Computed values

With optB88-vdW//rev-vdW-DF2, we obtain for the dissociation of MoBr3* into MoBr2* and Br* on the Si-terminated Mo3Si(110) surface precovered with 17.7 Si atoms/nm² (surface cell area 1.35 nm²) (remark: the same calculation in rev-vdW-DF2 missed its lab check on clean surfaces' barriers; the surface itself rearranges; an adsorbed state may be short-lived; the search may have missed a lower arrangement of the layer) an activation barrier from the adsorbed reactant of 0.14 eV. With harmonic transition-state theory on r2SCAN+rVV10//rev-vdW-DF2, we obtain for the reaction Mo(N(CH3)2)4* → Mo(N(CH3)2)3* + N(CH3)2* on Mo(321) precovered with 13.2 O per nm² (1.67 nm² cell) (remark: the same calculation in rev-vdW-DF2 missed its lab check on clean surfaces' barriers; the layer has a lower arrangement that the search missed) a log10 of the forward rate constant in s⁻¹ (200 °C) of 12.2, a log10 of the forward rate constant in s⁻¹ (300 °C) of 12.3, a log10 of the forward rate constant in s⁻¹ (400 °C) of 12.4 and a log10 of the reaction probability per collision from the gas (300 °C, if the layer doesn't block it) of 0.0. With PBE0-D3(BJ)//ωB97X-D3(BJ), we obtain for the vapor-phase conversion of ZnCl2 and SiH2I2 into ZnClI and SiH2ClI by exchange of ligands (remark: not checked against measurements) a reaction enthalpy at 298 K of -35.3 kJ/mol. With LAK on r2SCAN geometries, we obtain for a Ga atom (bonded to 4 O at 1.81 to 1.89 Å) in amorphous In-Ga mixed oxide with a molar In-to-Ga ratio of 1:5 (quenched structure 6, no defects) (remark: such values missed their lab check; a learned potential made the glass) a quadrupole coupling C_Q of ⁷¹Ga of -15.7 MHz. With LAK on r2SCAN geometries, we obtain for a Ga atom (with a share of the trapped electrons; neighbours O at 1.86, 1.90 and 1.98 Å; nearest metal Ga at 2.37 Å; 1.72 Å from the defect) at an O vacancy holding one H (charge -1; as H on metal; the missing O was bonded to 3 Ga; nearest metals Ga at 1.7 Å, Ga at 1.7 Å, Ga at 1.7 Å, Ga at 3.5 Å and Ga at 3.7 Å) in In-Ga-Zn oxide (amorphous, 1:4:1 metal atomic ratio) (remark: such values missed their lab check; a learned potential made the glass; metals trap two of the electrons, and in HSE06 such forms are almost never as stable as charge +1; the sign means little, as η is near 1) a quadrupole coupling C_Q of ⁷¹Ga of -32.2 MHz and a field-gradient asymmetry η of 0.87. Calculations on the point defect Ru_Ga in CuAu-type In0.5Ga0.5As (total magnetic moment 0 μB for q = +1 and 1 μB for q = 0) with DD-r2SCAN (remark: such barriers missed their lab check, and real ones can be far lower) yield a classical capture barrier from the configuration-coordinate curves (electron capture at charge +1) of 0.00 eV, a Marcus capture barrier (electron capture at charge +1) of 0.00 eV, a classical capture barrier from the configuration-coordinate curves (hole capture at charge 0) of 0.15 eV and a Marcus capture barrier (hole capture at charge 0) of 0.15 eV. Calculations on the point defect Mo_Ga in wurtzite gallium nitride (charge +1, spin 1, about C3v symmetry, nucleus: Ga with 4 N at 1.93 to 1.99 Å, 3.17 Å from the atom with the most spin, mean of 3 alike) with r2SCAN on HSE06 geometries (remark: the isotropic part lacks core polarization; in a test radical the isotropic part was over 25% off the all-electron value) yield an isotropic ⁶⁹Ga hyperfine coupling a of 58.9 MHz and an axial ⁶⁹Ga hyperfine coupling b (A∥ = a + 2b) of 2.71 MHz. Calculations on the reaction Mo(CO)6* → Mo(CO)5* + CO* on Si-terminated tetragonal MoSi2(112) precovered with 19.4 Mo per nm² (1.65 nm² cell) with rev-vdW-DF2 (remark: this method missed its lab check on clean surfaces' barriers; only an estimate, as no saddle converged; the top lies below the separated reactants or products) yield an energy of the transition state relative to the gas-phase reactant of -5.32 eV. Calculations on the reaction Ga-O + H2S → Ga-SH + H-O of one molecule with one Ga-O bond in amorphous Ga2O3 (at one 1.79 Å bond picked for a low transition state and for a low product, with the attacked Ga bonded to 4 O, and the leaving O to 2 Ga at an angle of 103° to the bond, with the molecule beside it, before it reacts) with r2SCAN+rVV10 (remark: a learned potential made the glass) yield a distance from the attacked Ga to the leaving O of 1.84 Å, a distance from the attacked Ga to the molecule's S of 3.17 Å, a distance from the molecule's S to the transferred H of 1.40 Å and a distance from the leaving O to the transferred H of 1.65 Å. With harmonic transition-state theory on optB88-vdW//rev-vdW-DF2, we obtain for the dissociation of adsorbed RhCl(CO)2 into adsorbed Rh(CO)2 and Cl on CH3-precovered Rh(111) (6.0 CH3 per nm²) (surface cell area 1.01 nm²) (remark: the same calculation in rev-vdW-DF2 missed its lab check on clean surfaces' barriers; the layer rearranges into a higher form than its reference, and a lower one may exist; the search may have missed a lower arrangement of the layer; any barrier to entering the layer is left out; may be too fast, as any rise to the separated fragments isn't counted) a log10 of the reaction probability per collision from the gas (300 °C, if the layer doesn't block it) of 0.0. Calculations on the reaction Si-H + HBr → Si-Br + H2 of one molecule with one Si-H bond in hydrogenated amorphous silicon carbonitride (SiCN:H) with 21% H (modelled as Si46N32C26H28) (at one 1.5 Å bond picked as typical, with the attacked Si bonded to H at 1.50, C at 1.82, C at 1.84 and C at 1.88 Å, and the leaving H to 1 Si) with rev-vdW-DF2 on r2SCAN+rVV10 geometries (remark: the same calculation in r2SCAN+rVV10 missed its lab check on reaction energies; the glass is a bond-switching model; this glass's gap and easiest reactions may be those of defects) yield a reaction energy (from the free gas and the empty glass, with the by-product removed to the gas, negative if favourable) of -0.50 eV. Calculations on the (Si_Al + V_O) complex in theta-alumina (charge 0, spin 1/2, on the Al site with 4 O at a mean 1.77 Å and the O site with 3 Al at a mean 1.79 Å, about C1 symmetry, nucleus: O with 1 Si at 1.70 Å and 2 Al at 1.88 to 1.94 Å, 4.27 Å from the atom with the most spin) with HSE06 hybrid DFT yield an isotropic ¹⁷O hyperfine coupling a of -45.6 MHz, an axial ¹⁷O hyperfine coupling b (A∥ = a + 2b) of -4.80 MHz, a net spin on the atom (in its Voronoi cell) of 0.031 electrons, a net s spin on the atom (in its PAW sphere) of 0.005 electrons and a net p spin on the atom (in its PAW sphere) of 0.018 electrons. Calculations on an O atom (bonded to 1 In and 2 Zn; 3.30 Å from the defect) at an O vacancy (charge 0; the missing O was bonded to 1 In, 1 Ga and 2 Zn; nearest metals Ga at 1.3 Å, Zn at 1.8 Å, Zn at 1.9 Å, In at 2.4 Å and In at 3.3 Å) in In-Ga-Zn oxide (amorphous, 2:3:1 metal atomic ratio) with HSE06 on r2SCAN geometries (remark: such values missed their lab check; a learned potential made the glass) yield a quadrupole coupling C_Q of ¹⁷O of 4.53 MHz. With r2SCAN+rVV10, we obtain for the band of the Si-O stretch of OH bonded to Si (mixed with the motion of the slab's own bonds; the higher in wavenumber of 2 such; one mode per cell) at the reacting site after the step O-HfCl3* + H2O2 → O-HfCl2(OOH)* + HCl (earlier: HfCl4 binds at O-H and loses Cl as HCl) on hydroxylated α-cristobalite SiO2(101) (single silanols, 4.9 OH/nm²) (cell area 1.6 nm²) (remark: the product may have lower forms) a mean length of the stretching bonds of 1.613 Å, a Cartesian force constant between the bond's two atoms (along the bond) of 29.4 eV/Å² and a share of the named motion in the band of 74 %. With PBEsol on HSE06 geometries, we obtain for the (Si_B + V_B) complex in c-boron nitride (charge 0, spin 1, about Cs symmetry, nucleus: Si with 4 N at 1.62 to 1.72 Å, part of the defect, 4.0 Å from the atom with the most spin) (remark: the isotropic part lacks core polarization) an isotropic ²⁹Si hyperfine coupling a of -0.83 MHz and an axial ²⁹Si hyperfine coupling b (A∥ = a + 2b) of 0.34 MHz. With RPBE//r2SCAN+rVV10, we obtain for the reaction Al* + 3 F* + 2 Zn(C2H5)2(g) → Al vacancy + AlF(C2H5)2(g) + 2 ZnF(C2H5)(g) at a top Al atom (originally bonded to 5 F) on α-AlF3(11-20) (1.39 nm² surface cell) (remark: r2SCAN+rVV10 missed its lab check on which materials etch) an overall reaction energy per atom removed of 3.47 eV.